monoclinic ordered Ta1.5Nb0.5O5 [Pm], -3.6% isotropic strain within the (001) plane
functional: PET-OMAD-S (machine-learned potential)
energy difference ΔE with respect to the unstrained lattice: 21.67 meV atom⁻¹
average in-plane stress (σxx + σyy)/2 (tensile > 0): -5.021 GPa

tetragonal HfCoNiSi2 [I-4m2], uniaxial strain ε = -1.5% along [001]
functional: MACE-MPA-0 (machine-learned potential)
energy difference ΔE with respect to the unstrained lattice: 1.658 meV atom⁻¹
uniaxial stress (tension positive): -2.591 GPa

monoclinic Zr4V4W3Re [C2/m], uniaxial strain ε = -2% along [100]
functional: PET-OMat-S (machine-learned potential)
energy difference ΔE with respect to the unstrained lattice: 2.687 meV atom⁻¹
uniaxial stress (tension positive): -2.550 GPa

rock-salt PbTe [Fm-3m], -1% biaxial strain in the (001) plane
functional: GGA-PBE
energy difference ΔE with respect to the unstrained lattice: 2.576 meV atom⁻¹
average in-plane stress (σxx + σyy)/2 (tensile > 0): -1.164 GPa

monoclinic Ir7Ni [C2/m], -1.2% isotropic strain within the (100) plane
functional: PET-OMat-S (machine-learned potential)
energy difference ΔE with respect to the unstrained lattice: 9.002 meV atom⁻¹
average in-plane stress (σxx + σyy)/2 (tensile > 0): -8.755 GPa

orthorhombic CoPt2NiAl4 [Amm2], +4.5% equibiaxial strain in (001), other strain components zero
functional: PET-OMat-S (machine-learned potential)
energy difference ΔE with respect to the unstrained lattice: 57.26 meV atom⁻¹
average in-plane stress (σxx + σyy)/2 (tensile > 0): 13.63 GPa

trigonal ordered AlTe0.25Se0.5S0.25 [P3], +1% isotropic strain within the (0001) plane
functional: PET-OMat-S+D3(BJ) (machine-learned potential)
energy difference ΔE with respect to the unstrained lattice: 1.630 meV atom⁻¹
average in-plane stress (σxx + σyy)/2 (tensile > 0): 1.020 GPa

rhombohedral antimony, -0.5% isotropic strain within the (0001) plane
functional: GGA-PBEsol
energy difference ΔE with respect to the unstrained lattice: 0.478 meV atom⁻¹
average in-plane stress (σxx + σyy)/2 (tensile > 0): -0.511 GPa